First-principles data

We ran DFT (PBEsol) on trigonal C3 Ta2 Ti1 (#164) and found that its density of states within about 0.2 eV of the Fermi level is 0.315 states/eV per atom.

When IrNiGe2 (P21/m) is calculated with DFT (PBE), the density of states within about 0.2 eV of the Fermi level is 0.276 states/eV per atom.

We ran DFT (PBE) on rhombohedral Rh1 Ru1 (#166) and found that its density of states within about 0.2 eV of the Fermi level is 1.062 states/eV per atom and its mean Fermi velocity is 5.929 10⁵ m/s.

When a (10-10) film of P1 V1 (~8 Å thick, outermost P replaced by S) is calculated with DFT (PBE), the density of states within about 0.2 eV of the Fermi level is 0.915 states/eV per atom, the spin polarisation near the Fermi level is 17.64 % and the largest spin moment on one atom is 1.040 μB.

We ran r²SCAN+rVV10 on FeB-type HfSi(100) (6.8 Å thick film) and found that its density of states within about 0.2 eV of the Fermi level is 0.415 states/eV per atom.

We ran rev-vdW-DF2 on the (0001) surface of ScCd3 (P63/mmc) (9.6 Å film) (remark: doubtful) and found that its density of states within about 0.2 eV of the Fermi level is 0.713 states/eV per atom.

We ran DFT (PBEsol) on tetragonal Hf1 Ni2 Si2 (#139) and found that its density of states within about 0.2 eV of the Fermi level is 0.522 states/eV per atom.

We ran AM05 on rhombohedral Ba2 N1 (#166) and found that its density of states within about 0.2 eV of the Fermi level is 0.576 states/eV per atom and its mean Fermi velocity is 3.076 10⁵ m/s.